First-principles data

- scandium niobium oxide (ScNbO4) (space group P-4m2, tetragonal): revPBE (remark: doubtful) electron effective mass 0.61 m₀